gas-phase DEA channel NbO2(OH) + e⁻ → NbO2 + OH⁻ / r²SCAN-D4//ωB97X-D3(BJ) (remark: not checked against measurements) / E_th (thermochemical, 0 K) 3.23 eV
the gas-phase ion-pair formation e⁻ + PH(OMe) → P(OMe)⁺ + H⁻ + e⁻ / r²SCAN-D4//ωB97X-D3(BJ) (remark: not checked against measurements) / E_th (thermochemical, 0 K) 10.43 eV
gas-phase EI fragmentation RhCl3 + e⁻ → [RhCl2]⁺ + Cl + 2e⁻ / r²SCAN-D4//ωB97X-D3(BJ) (remark: not checked against measurements; a ground state's spin is unsure) / E_th (thermochemical, 0 K) 11.99 eV
gas-phase EI fragmentation pathway MoF2Cl2 + e⁻ → MoFCl2 + F⁺ + 2e⁻ / PBE0-D3(BJ)//ωB97X-D3(BJ) (remark: not checked against measurements) / E_th (thermochemical, 0 K) 21.96 eV
gas-phase electron-impact dissociative ionization e + TiCl3(OCH2CF3) → TiCl3⁺ + OCH2CF3 + 2e / ωB97M-V//ωB97X-D3(BJ) (remark: not checked against measurements) / E_th (thermochemical, 0 K) 12.96 eV
gas-phase dissociative ionization e⁻ + SiEtCl → SiCl + C2H5⁺ + 2 e⁻ / ωB97M-V//ωB97X-D3(BJ) (remark: not checked against measurements) / E_th (thermochemical, 0 K) 11.01 eV
gas-phase EI fragmentation pathway SbH2F + e⁻ → SbH2 + F⁺ + 2e⁻ / PBE0-D3(BJ)//ωB97X-D3(BJ) (remark: not checked against measurements) / E_th (thermochemical, 0 K) 21.62 eV
gas-phase ion-pair formation e⁻ + n-C4H10 → CH3CHCH2CH3⁺ + H⁻ + e⁻, parent molecule: butane / CCSD(T)//ωB97X-D3(BJ) (remark: not checked against measurements) / E_th (thermochemical, 0 K) 10.70 eV